First-principles data

| formula | symmetry | case | functional | remark | result |
|---|---|---|---|---|---|
| Ga<sub>5</sub>Ba<sub>5</sub>Si | P-6m2, #187 | V<sub>Ga</sub><sup>0</sup> (4-fold site), supercell of 33 atoms | r2SCAN+SOC | - | DOS within ~0.4 eV of E<sub>F</sub> 0.355 states/eV per atom |
| Ti2VN3 | P21/m | (010) surface, 8.8 Å film | optB88-vdW | - | vacuum work function 3.34 eV |
| In4AsSb3 | P-1 | - | AM05 | - | DOS within ~0.4 eV of E<sub>F</sub> 0.553 states/eV per atom |
| Cu<sub>2</sub>Ag<sub>3</sub>LiP<sub>2</sub>S<sub>8</sub> | C2, #5 | - | SCAN+rVV10 | doubtful: it includes the strain energy of another functional's geometry | enthalpy of mixing ΔH<sub>mix</sub> from the Aem2 end members Ag<sub>2</sub>CuPS<sub>4</sub> and Li<sub>2</sub>CuPS<sub>4</sub> -4.010 meV atom⁻¹ |